Computed values

Crystal & System & Method & Remark & Result \\
\hline
gas-phase reaction CH3CH2CHCH2 → CH3CHCHCH2 + H & - & CCSD(T)//PBE0-D3(BJ) & not checked against measurements & ΔH_298K of reaction 352.5 kJ/mol \\
gas-phase reaction Al(EtCp)(CH3)2 → Al(EtCp)(CH3) + CH3 & - & rev-vdW-DF2//PBE0-D3(BJ) & not checked against measurements & ΔH_298K of reaction 304.5 kJ/mol \\
gas-phase abstraction from SiH2Cl2 by atomic hydrogen to form SiHCl2 and H2 & - & r2SCAN-D4//ωB97X-D3(BJ) & - & 298 K reaction enthalpy -64.5 kJ/mol \\
gas-phase reaction Al(CH3CH(CH2)CH3)2(dmap) → Al(CH3NCH2CH(CH3)O)(CH3CH(CH2)CH3)2 + CH3 & dmap: 1-dimethylamino-2-propoxide & RPBE//PBE0-D3(BJ) & not checked against measurements & ΔH_298K of reaction 240.8 kJ/mol \\
gas-phase abstraction Rh(Me-amd)(CO)2 + H → Rh(CH3NC(CH2)NCH3)(CO)2 + H2 & Me-amd: N,N'-dimethylacetamidinate & r2SCAN-D4//ωB97X-D3(BJ) & the same calculation in ωB97M-V missed its lab check on transition metals' reaction enthalpies & 298 K reaction enthalpy -51.0 kJ/mol \\
gas-phase reaction AlH2(CH3CH(CH3)O) → AlH3 + CH3C(CH3)O & - & CCSD(T)//PBE0-D3(BJ) & the same calculation in ωB97M-V missed its lab check & ΔH_298K of reaction 190.1 kJ/mol \\
gas-phase reaction MoOBr4 + NH3 → MoOBr3(NH2) + HBr & - & ωB97M-V//PBE0-D3(BJ) & not checked against measurements & ΔH_298K for the reaction 18.4 kJ/mol; reaction Gibbs free energy at 298 K and 1 bar 15 kJ/mol; reaction Gibbs free energy at 500 K and 1 bar 11 kJ/mol; reaction Gibbs free energy at 700 K and 1 bar 7 kJ/mol \\
vapor-phase ligand metathesis of WOF4 with BH3 giving WH(O)F3 and BH2F & - & r2SCAN-D4//ωB97X-D3(BJ) & not checked against measurements & 298 K reaction enthalpy -5.2 kJ/mol \\
gas-phase reaction Ca(OtBu)2 → Ca(OH)(OtBu) + Me2C=CH2 & - & CCSD(T)//PBE0-D3(BJ) & not checked against measurements & ΔH_298K for the reaction 64.5 kJ/mol \\
gas-phase reaction CH3C(O)NCH2 → CH2NCO + CH3 & - & r2SCAN+rVV10//PBE0-D3(BJ) & - & ΔH_298K of reaction 245.4 kJ/mol \\
the gas-phase ligand exchange TaBr5 + Al(C2H5)3 → Ta(C2H5)Br4 + Al(C2H5)2Br & - & r2SCAN-D4//ωB97X-D3(BJ) & not checked against measurements & 298 K reaction enthalpy -53.4 kJ/mol \\
gas-phase reaction In(OEt)3 + HF → InF(OEt)2 + EtOH & - & ωB97M(2)//PBE0-D3(BJ) & not checked against measurements & ΔH_298K for the reaction -27.6 kJ/mol \\
gas-phase reaction SiH3(vinyl) → SiH2 + C2H4 & - & r2SCAN-D4//PBE0-D3(BJ) & not checked against measurements & ΔH_298K for the reaction 247.2 kJ/mol \\
gas-phase reaction Al(CH3CH(CH2)CH3)2I → Al(CH3CH(CH2)CH3)(CH3CHCH2)I + CH3 & - & r2SCAN+rVV10//PBE0-D3(BJ) & not checked against measurements & ΔH_298K of reaction 284.0 kJ/mol \\
the gas-phase abstraction Al(CH3)2Cl + Cl → Al(CH2)(CH3)Cl + HCl & - & r2SCAN-D4//ωB97X-D3(BJ) & - & 298 K reaction enthalpy -31.2 kJ/mol \\
gas-phase reaction TiCp(NMe2)3 + HF → TiF(NMe2)3 + CpH & - & CCSD(T)//PBE0-D3(BJ) & not checked against measurements & ΔH_298K for the reaction -40.0 kJ/mol \\